Computed values

The reaction Si-C + NH3 → Si-NH2 + H-C of one molecule with one Si-C bond in a-SiC:H with 42 at.% H (modeled as Si40C44H60) (at a representative 1.9 Å Si–C bond, with the attacked Si coordinated by 4 C, and the leaving C by 2 H and 2 Si at 106°, 108° and 109° to that bond) was studied in r2SCAN+rVV10 (remark: the glass is a bond-switching model), where its calculated Eg (Γ point, unreacted cell without the molecule) equals 3.07 eV, its calculated HOMO–LUMO gap of the reactant-complex cell at Γ equals 3.05 eV, its calculated Γ-point band gap of the cell at the transition state equals 2.48 eV and its calculated Γ-point electronic gap of the cell in the reaction's final state equals 3.06 eV.

Within DLPNO-CCSD(T)/CBS//B3LYP-D4 plus ωB97M-V/SMD solvation, the aqueous cleavage of the Si-N bond of SiH2(NH2)-NHSiH3 (a cluster model of hydrogen-rich nitride or polysilazane) by HF with H3O⁺ (3 further explicit waters, etchant at 1 mol/L, its parts already together, associative path) (remark: this method missed its lab check; probably overstates the barrier, as another protonated group would leave first; ωB97M-V's Si-N barriers are far below those from measured etch rates) is found to have a largest free energy barrier at 25 °C measured from the reactants or any preceding minimum of 28.5 kJ mol⁻¹ and a log10 of the pseudo-first-order Eyring rate constant per bond in s⁻¹ at 25 °C and 1 mol/L preassociated etchant of 7.8.

Ga on Al's site in α-Al2O3 [R-3c] (charge -1, spin 1/2, about C3 symmetry, nucleus: Al with 6 O at 1.85 to 1.99 Å, 4.92 Å from the atom with the most spin, mean of 3 alike) was studied in hybrid DFT (HSE06) (remark: this charge is never the stable one), where its e²qQ/h of ²⁷Al equals 2.25 MHz, its nuclear quadrupole coupling asymmetry η equals 0.44, its ∫(ρ↑ − ρ↓) dV over the atom's Voronoi cell equals 0.001 electrons and its PAW-sphere s spin population of the atom equals 0.001 electrons.

the gas-phase reaction HfCl3(NiPr2) → HfHCl3 + iPrN=CMe2 was studied in PBE0-D3(BJ) (remark: not checked against measurements; the saddle lies below the separated products), where its Δ‡H at 298 K (one step) equals 169.7 kJ mol⁻¹ and its STS − S_reactants at 298 K and 1 bar, single step equals -4 J/(mol K).

HI adsorbed on Ni/Si-terminated NiSi(010) (axes b < a < c) was studied in detailed balance with unit sticking on r2SCAN+rVV10//rev-vdW-DF2 (remark: the same calculation in rev-vdW-DF2 missed its lab check on binding energies), where its log10 of the desorption rate constant in s⁻¹ at 200 °C equals 10.1, its log10 of the desorption rate constant in s⁻¹ at 300 °C equals 10.9 and its log10 of the desorption rate constant in s⁻¹ at 400 °C equals 11.4.

Within DFT (r2SCAN), the fcc Cu(111) / 4 atomic planes of bcc Mo(110) / fcc Cu(111) junction (listed from the bottom up, matched at 10:8:10 surface cells, strained by up to 1.1%, each crystal's close-packed rows turned from the last one's by 6° then 6°, the two leads aligned) (remark: an idealized interface) is found to have an interface distance d_int between Mo and the top Cu of 2.26 Å and a separation of the closest Mo–Cu atom pair across the boundary between the Mo and the upper Cu of 2.63 Å.

P21/m AuAl(010) with 8.1 O atoms per nm², deposited at random and annealed (mean of 2 samples, 160 Å² surface cell, cell with β = 92°) was studied in r2SCAN + Boltzmann transport (remark: this method missed its lab check on pure metals; a wider cell would probably scatter more), where its fraction of drift momentum lost in surface scattering, 1 - p (0 if specular) equals 0.692, its ⟨Δρ·d⟩ per surface, average over current directions, thick film equals 14.16 μΩ cm nm, its (ρ_film − ρ0)·t/2 for a thick film with two identical surfaces, j ∥ [100] equals 18.50 μΩ cm nm and its added resistivity times thickness per surface of a thick film (current perpendicular to [100]) equals 9.84 μΩ cm nm.

Within PBE0-D3(BJ), the gas-phase reaction SiMeCl3 → SiCl3 + Me is found to have a bond dissociation energy at 298 K (as an enthalpy) of 379.8 kJ mol⁻¹ and a ΔS_rxn at 298 K and 1 bar of 165 J/(mol K).

Pt at an interstitial site in α-quartz silicon(IV) oxide [P3221, #154] was studied in DFT (r2SCAN), where its d_min(Pt–O), q = +2 equals 2.03 Å, its d_min(Pt–O), q = +1 equals 2.07 Å, its d_min(Pt–O), q = 0 equals 2.01 Å and its d_min(Pt–Si), q = -2 equals 2.28 Å.

Within transition-state theory on rev-vdW-DF2//r2SCAN+rVV10, tricarbonyl(trimethylenemethane)ruthenium adsorbed on a full inhibitor layer of thiophene (bound by thiophene → C4H4S*; 2.5 per nm²) on bare Ru(0001) (1.57 nm² cell, gas at 10 Pa) (remark: not checked against measurements; with estimated vibrations) is found to have a log10 θ_mol,eq (fractional, non-reactive) at 250 °C of -7.8.

a single H trapped at an O vacancy in amorphous In–Zn–O with an In:Zn cation ratio of 2:1 (averaged across sites, EF at the CBM, relative to half the O2 and half the H2 energies) was studied in hybrid DFT (HSE06) (remark: a learned potential made the glass; not checked against measurements; some of its traps are shallow in r2SCAN, and may ionise in a larger cell), where its formation energy in charge state -1 equals 4.60 eV.

An ordered monolayer of the phosphonic acid C11H25O4P (R-PO(OH)2 → RPO3H* + H*, R = 11-hydroxyundecyl, H* on a surface anion) on bare monoclinic HfO2(001) (2.53 molecules per nm², 2 per cell) was studied in rev-vdW-DF2 (remark: not checked against measurements; protons moved, so the layer isn't quite the equation's product; includes a rearrangement of the surface), where its energy change per molecule on reaction of the gas with the uncoated surface (negative if energy is released) equals -4.59 eV and its grafting energy per unit area from the vapour onto the ungrafted surface (negative = favourable) equals -11.6 eV/nm².

Substitutional W in elemental silicon-I (total magnetic moment 2 μB for q = 0 and 1 μB for q = -1) was studied in HSE06 + one-dimensional multiphonon theory (remark: such values missed their lab check badly, and real capture can be far faster), where its direct multiphonon electron capture cross-section at room temperature, charge state 0 equals 2.4e-15 cm², its direct multiphonon electron capture cross-section at 150 K, charge state 0 equals 4.1e-15 cm², its direct multiphonon electron capture cross-section at 450 K, charge state 0 equals 1.7e-15 cm², its nonradiative electron capture coefficient at room temperature, direct multiphonon emission, for a center initially in charge state 0 equals 5e-08 cm³/s and its apparent activation energy for thermally activated electron capture, from σn(T) near 300 K, capture at charge 0 equals -0.02 eV.

Within ωB97M-V//ωB97X-D3(BJ), anion dissociation (BOCl⁻ → BCl + O⁻, gas phase) (remark: not checked against measurements) is found to have a 0 K dissociation energy of 6.83 eV.

An O atom (bonded to 1 In, 1 Ga and 2 Zn; 2.87 Å from the defect) at interstitial H (charge +1; as a hydroxyl; nearest metals Ga at 2.5 Å, Zn at 2.5 Å, Zn at 2.6 Å, Zn at 2.7 Å and In at 2.8 Å) in amorphous In-Ga-Zn oxide (In:Ga:Zn = 1:1:4) was studied in LAK on r2SCAN geometries (remark: such values missed their lab check; a learned potential made the glass), where its C_Q (e²qQ/h) of ¹⁷O equals 2.02 MHz.

the second intermediate in the aqueous cleavage of the Si-O bond of Si-OH at a corner of the cage Si4O6, whose other corners bear H (a cluster model of SiO2) by HF2⁻ (3 further explicit waters, etchant at 1 mol/L, associative path; at this point: adduct) was studied in B3LYP-D4/C-PCM, where its Si–O_LG distance (LG: leaving group) equals 1.797 Å, its new-bond length d(Si–F) equals 1.693 Å and its angle subtended at the central atom by the added group and the leaving group equals 88 degrees.